Simulation summary

At the hybrid DFT (HSE06) level, Mn on Ga's site next to interstitial N in wurtzite GaN (P63mc) (charge 0, spin 5/2, about C1 symmetry, nucleus: Ga with 4 N at 1.91 to 1.98 Å, 3.36 Å from the atom with the most spin) (remark: a state with opposed spins is lower; not HSE06's ground state) shows an e²qQ/h for ⁶⁹Ga of 40.0 MHz, a nuclear quadrupole coupling asymmetry η of 0.25, a N↑ − N↓ in the atom's Voronoi cell of 0.032 electrons, a s contribution to the site's PAW-sphere spin magnetisation of 0.009 electrons, a p-orbital spin population in the atom's PAW sphere of 0.027 electrons and a d-projected spin magnetization within the atom's PAW sphere of 0.008 electrons. At the RPBE on r2SCAN geometries level, indium diffusion via vacancies in hexagonal Ta₂AlC (P6₃/mmc) (occupying the Al lattice site, associated with a missing Al atom) (remark: the same calculation in r2SCAN missed its lab check) shows an activation energy of diffusion at a fixed vacancy concentration of 0.52 eV. According to RPBE on r2SCAN geometries, an excess Y atom in non-crystalline Ni₅₀Ta₅₀ (largest interstitial voids as initial sites, relaxed, arithmetic mean over sites) (remark: not checked against measurements; a learned potential made the glass; other atoms move most in some hops) has a solution energy at the easiest hop's saddle against bulk Y of 3.28 eV. At the r2SCAN on r2SCAN+rVV10 geometries level, a substrate-free Hf₀.₅Zr₀.₅O₂ film 8 cation layers thick, cut parallel to the (112) plane of the tetragonal P42/nmc crystal (1 NH₃ adsorbed on each side of the slab per 37 Å² cell, Hf and Zr on alternating planes, indexed to a 3.6 × 3.6 × 5.2 Å bulk cell) (remark: not checked against measurements; it may have no barrier to the lower form; rough, as the bare film leaves this phase; only metastable) shows an average adsorption energy E_ads per NH₃ molecule, referenced to the clean slab (negative if favourable) of -1.195 eV. At the transition-state theory on rev-vdW-DF2//r2SCAN+rVV10 level, the reaction O-SiHCl2* + H2O → O-SiHCl(OH)* + HCl (co-reactant's ligand exchange; following O-H* + SiHCl3 → O-SiHCl2* + HCl; the grafted Si is bonded to one O of the surface) on hydroxylated α-Al2O3(0001), with 15.3 bridging OH per nm² (1.37 nm² cell) (remark: r2SCAN+rVV10 missed its lab check on barriers) shows a log10 of the rate constant (s⁻¹) for reaction from the adsorbed state at 300 °C of 7.4 and a log10 of the rate constant (s⁻¹) for reaction from the adsorbed state at 400 °C of 8.1. According to PBEsol (partly with r2SCAN force constants) + T-matrix and Boltzmann transport, an arsenic interstitial defect in GaP (1×10²⁰ cm⁻³ of defects in the -1 charge state, neglecting phonon-carrier scattering) (remark: the same calculation in r2SCAN missed its lab check on dopants that give free carriers; the defect's scattering is probably a little low; from a small supercell, whose images affect the defect strongly) has an average phonon-defect scattering rate at 0.5 THz of 0.26 ns⁻¹, an average phonon-defect scattering rate at 1 THz of 11 ns⁻¹, an average phonon-defect scattering rate at 1.5 THz of 190 ns⁻¹, an average phonon-defect scattering rate at 2 THz of 150 ns⁻¹ and an average phonon-defect scattering rate at 3 THz of 91 ns⁻¹. At the DFT (r2SCAN) level, an O atom (bonded to 1 In and 3 Zn; 2.86 Å from the defect) at an O vacancy holding two H (charge 0; as two H on metals; the missing O was bonded to 1 In, 1 Ga and 1 Zn; nearest metals Ga at 1.7 Å, Zn at 2.0 Å, In at 2.6 Å, Zn at 3.0 Å and In at 3.6 Å) in InGaZnO₄ (amorphous, low density, 5.24 g/cm³) (remark: not checked against measurements; a learned potential made the glass; includes a lasting rearrangement of the glass; with the core hole its sign may differ) shows an initial-state O 1s core-level binding energy shift relative to the O average in the defect-free film of 0.43 eV and an initial-state oxygen 1s core-electron binding energy minus that of the same atom without the defect of 0.17 eV. At the DFT (PBEsol) level, P on Si sites at the (211) twin boundary in C11b MoSi₂ (one segregated atom for every 0.85 nm² of boundary) (remark: not checked against measurements) shows an E_seg,min (from a substitutional site in bulk MoSi₂, negative if bound) of -0.34 eV. According to RPBE ΔSCF on r2SCAN+rVV10 geometries, a C atom (bonded to 2 H, N and C) of intact adsorbed BuNH2 on clean W(110) surface (adsorption density 0.88 nm⁻²) (remark: not checked against measurements) has a core-level C 1s binding-energy shift (relative to C bonded to 2 H, N and C in gaseous BuNH2, after adding the adsorbate-free surface's work function) of -0.57 eV. At the DFT (r2SCAN) level, the symmetric tilt grain boundary in hcp Hf with tilt axis [12̄10] and grain boundary plane (101̄6) (remark: this method missed its lab check) shows a grain boundary energy per unit area of 0.966 J m⁻² and an excess volume per unit area of 0.20 Å. According to DFT (r2SCAN), MgZnO₂:Ga (space group Pmc2₁) with Ga substituting 6.25% of Zn, [Ga_Zn] = 1.3×10²¹ cm⁻³ (periodically doped ordered alloy, neutral impurities, r2SCAN cell parameters from before doping, excluding SOC) (remark: not checked against measurements) has a band velocity at E_F normalised to the undoped value after correction for band folding by the dopant array of 1, a Bloch spectral weight of the unfolded band at the Fermi level E_F of 98 %, a relative Ga weight in the band's Fermi-surface states of 3.8 % and a host band weight on the substitution site before doping (at the Fermi surface) of 1.9 %. At the ωB97X-D3(BJ) level, the transition state for conversion of Ti(CH₃)Cl₃ and HI into TiCl₃I and CH₄ by homogeneous vapor-phase protonolysis (via the spin-singlet route) shows a r_H–C (forming bond) of 1.67 Å and a Mayer bond order (MBO) of the H–C bond being formed of 0.16. At the DFT (r2SCAN) level, a Zn atom (bonded to 4 O; 2.88 Å from the defect) at an O vacancy holding two H (charge +2; as one H on metal and a hydroxyl; the missing O was bonded to 2 In and 2 Zn; nearest metals Zn at 1.9 Å, Zn at 1.9 Å, In at 2.6 Å, In at 2.9 Å and Zn at 3.3 Å) in amorphous In-Zn oxide (In:Zn = 1:5) (remark: such values missed their lab check; a learned potential made the glass) shows a nuclear quadrupole coupling constant C_Q of ⁶⁷Zn of 23.6 MHz and an asymmetry parameter of the nuclear quadrupole interaction of 0.85. At the RPBE//rev-vdW-DF2 level, the reaction Ni(CO)* → Ni* + CO* on Si-terminated NiSi2(111) precovered with 15.6 Ni per nm² (slab area 1.15 × 10⁻¹⁴ cm² per cell) (remark: this method puts whole depositions too far uphill) shows a ΔE of reaction with adsorbates at infinite separation of 0.37 eV. At the r2SCAN+rVV10 level, OH adsorbed on fluorinated rutile GeO2(110), with 5.6 terminal F and 5.6 bridging F per nm² (coverage 0.93 per nm², intact) shows a net atoms-in-molecules (Bader) charge on the adsorbate of 0.02 e, a vacuum-level change caused by the adsorbate of 0.12 eV and a modulus of the adsorbate's Hirshfeld-projected spin magnetic moment of 0.99 Bohr magnetons. At the r2SCAN+rVV10 level, the band of the antisymmetric deformation of CH3 bonded to N (mixed with the umbrella of CH3 bonded to N; the higher in wavenumber of 2 such; 2 modes per cell) at the reacting site before the step NMe2* → MeN=CH2* + H* (earlier: NMe2 is adsorbed alone) on clean Ru(0001) surface (computational cell 1.0 nm² in area) (remark: not checked against measurements) shows an IR intensity per cell with the field normal to the surface of 4.5 km/mol. According to RPBE-D3//r2SCAN+rVV10, SiH₃(NiPr₂) adsorbate on a hydroxylated monoclinic HfO₂(001) surface with a bridging OH coverage of 7.6 per nm² (intact molecule, surface coverage 0.95 nm^-2) (remark: not checked against measurements) has an adsorption energy, negative when adsorption is favourable of -0.70 eV. At the r2SCAN+rVV10//rev-vdW-DF2 level, the reaction TaH3(NH3)Cp2* → TaH2(NH3)Cp2* + H* on N-terminated ε-TaN(10-11) (remark: the same calculation in rev-vdW-DF2 missed its lab check; an adsorbate's ring lies on the surface, and has nearly left its metal; a lower path, on which other bonds change too, may exist) shows an activation barrier relative to the adsorbed reactant of 0.47 eV. According to LAK on r2SCAN geometries, an O atom (bonded to 1 In and 3 Ga; 2.67 Å from the defect) at an O vacancy (charge 0; the missing O was bonded to 1 In and 3 Ga; nearest metals Ga at 1.4 Å, In at 2.0 Å, Ga at 2.3 Å, Ga at 2.6 Å and Ga at 3.5 Å) in amorphous 1:2:1 indium-gallium-zinc oxide (remark: such values missed their lab check; a learned potential made the glass; the sign means little, as η is near 1) has a ¹⁷O C_Q of -3.04 MHz. At the RPBE//rev-vdW-DF2 level, CHCCHCCF₂* dissociating to CCCHCCF₂* + H* on Al/Cu-terminated θ-CuAl₂(101) (remark: not checked against measurements) shows a ΔE of reaction with adsorbates at infinite separation of 0.20 eV. At the DFT (PBEsol) level, the band of the Si-H stretch of SiH bonded to three Si (one mode per cell) at the reacting site before the step Cl* + H* → HCl(g) (at two top atoms that face each other across a trough (Ge-Cl and Ge-H)) on otherwise H-covered Si(110) (1.3 nm² cell) (remark: not checked against measurements) shows an IR intensity per cell with the field normal to the surface of 3.8 km/mol. At the HSE06 on r2SCAN geometries level, an O atom (neighbours Ga at 1.81 Å (which has 4 O), Ga at 1.86 Å (3 O), Zn at 1.98 Å (4 O); 3.56 Å from the defect) at an O vacancy holding one H (charge 0; as H on metal; the missing O was bonded to 1 Ga and 3 Zn; nearest metals Zn at 1.6 Å, Ga at 1.9 Å, Zn at 2.3 Å, Zn at 2.3 Å and Ga at 3.2 Å) in a-GaZnO (Ga:Zn = 1:5) (remark: not checked against measurements; a learned potential made the glass; it may ionize in a larger cell; this form is never the stable one in HSE06) shows a Fermi contact coupling A_iso of ¹⁷O of -66.3 MHz, a smallest-magnitude principal value of the ¹⁷O hyperfine tensor of -55.6 MHz, a ¹⁷O HFC tensor principal value of intermediate magnitude of -56.5 MHz and a largest-magnitude principal component of the oxygen-17 hyperfine interaction of -86.7 MHz. At the DFT (PBEsol) level, a lone Co adatom on the Ru-alloyed Mo(110) surface, with Ru in 25% of top-layer sites (remark: not checked against measurements; functionals disagree on its spin; the added element's arrangement is assumed) shows an activation energy for adatom hopping along the easiest direction of 0.607 eV. According to rev-vdW-DF2//r2SCAN+rVV10, the etch step (*N)2(*NH)SiF + HF(g) + HF(g) → (*N)(*NH)SiF2 + *NH + HF(g) (HF breaking the Si-N back bond (to *N), with a second HF as the proton's relay) on amorphous Si3N4 with 4.3 NH2 and 4.3 NH per nm² (at the Si that starts bonded to F at 1.61, N at 1.70, N at 1.78 and N at 1.82 Å, whose 1.78 Å bond breaks, 1.16 nm² cell) (remark: not checked against measurements; its edge-sharing tetrahedra may be unusually reactive; one patch of a glass that a learned potential made; one site of one small amorphous model; the surface is metastable, as it has a lower form) has an energy of reaction for infinitely separated reactants and products of -1.10 eV and an adsorbed product complex energy with respect to the isolated reactants of -1.62 eV. According to r2SCAN+rVV10, polar orthorhombic (Pca21) Hf0.25Zr0.75O2 with Si on 6.25% of the cation sites (stress-free, one quasi-random Zr23Hf7Si2O64 cell) (remark: a more distorted form of the stress-free polar phase is lower) has an effective coordination number of Si of 5.2, an average bond length of Si of 1.793 Å, an effective coordination number of Zr of 6.4, an average bond length of Zr of 2.131 Å, an effective coordination number of Hf of 6.3 and an average bond length of Hf of 2.109 Å. According to r2SCAN ΔSCF on HSE06 geometries, an O atom (bonded to 2 Hf at 1.93 to 1.96 Å with an angle of 151°; 4.8 Å from the defect's centre; 4.7 Å into the amorphous HfO2 from the interface) at an O vacancy (charge 0; 0.5 Å into the amorphous HfO2 from the interface) in a stack of amorphous HfO₂/amorphous Al₂O₃ heterostructure (remark: atoms' shifts narrowly missed their lab check; one small model of the interface) has an O 1s binding energy shift with respect to the same atom without the defect of 0.16 eV. At the r2SCAN+rVV10//rev-vdW-DF2 level, the reaction Zr(CH3O)(MeCp)2* → Zr(MeCp)2* + CH3O* on Al-terminated D023-ZrAl3(110) (remark: the same calculation in rev-vdW-DF2 missed its lab check; the barrier may be far too high, as the path may not begin at the reactant's lowest pose) shows an activation barrier relative to the adsorbed reactant of 1.32 eV. According to transition-state theory on RPBE//r2SCAN+rVV10, the etch step (*Ge)2(*GeH)Ge(OH) + HF(g) → (*Ge)2(*GeH)GeF + H2O(g) (HF replacing OH) on Ge(100)-(2×1), with one OH and one H on each dimer, and every OH on the same side of the row (at the Ge that starts bonded to O at 1.80, Ge at 2.44, Ge at 2.45 and Ge at 2.52 Å, whose 1.80 Å bond breaks, 1.28 nm² cell) (remark: r2SCAN+rVV10 missed its lab check on barriers) has a log10 of the reaction rate per free site in s⁻¹ from the gas phase at 1 Torr and 250 °C of -0.2, a log10 of the reaction rate per free site in s⁻¹ from the gas phase at 1 Torr and 600 °C of 0.6, a log10 of the rate constant in s⁻¹ for reaction from the adsorbed state at 25 °C of 0.7, a log10 of the rate constant in s⁻¹ for reaction from the adsorbed state at 250 °C of 5.5 and a log10 of the rate constant in s⁻¹ for reaction from the adsorbed state at 600 °C of 8.1. According to r2SCAN+rVV10//rev-vdW-DF2, Si₃H₈* → SiH₃SiH₂* + SiH₃* on Cl-precovered (8.5 nm⁻²) Co/Si-terminated CoSi(100) (slab area 1.17 × 10⁻¹⁴ cm² per cell) (remark: not checked against measurements; the surface itself rearranges; it may split as it lands; the layer rearranges into a higher form than its reference, and a lower one may exist; the slab's lower magnetic state isn't used) has a ΔE of reaction with adsorbates at infinite separation of 0.47 eV. At the r2SCAN on HSE06 geometries level, B on C's site next to B on C's site in C (Fd-3m) (charge -1, spin 1/2, about D3d symmetry, nucleus: B with 3 C at 1.56 Å and 1 B at 1.77 Å, part of the defect and with the most spin, mean of 2 alike) shows a C_Q(¹¹B) of 1.93 MHz and a N↑ − N↓ in the atom's Voronoi cell of 0.301 electrons. According to DFT (r2SCAN), substitutional O on the As site at the As-core 90° Shockley partial in cubic BAs (F4̄3m) (Burgers vector 1/6⟨112⟩, line along ⟨110⟩, glide plane (111), core structure: glide set, with the double-period reconstruction, one defect per 13.5 Å of line) (remark: this method missed its lab check in Si; includes the potential of a charged line, which depends on the cell) has a segregation energy to the dislocation with E_F at VBM + 0.11 eV, sign chosen so that positive means attraction of 3.01 eV and a segregation energy to the dislocation with E_F at VBM + 0.54 eV, sign chosen so that positive means attraction of 3.44 eV. At the ωB97X-V level, the product complex of the vapor-phase ligand redistribution RuF₅ + Al(C₂H₅)₃ → Ru(C₂H₅)F₄ + Al(C₂H₅)₂F (S = 3/2) shows an Al–F separation for the bond created by the reaction of 1.67 Å and an Al-F Mayer bond order (bond formed by the reaction) of 1.05.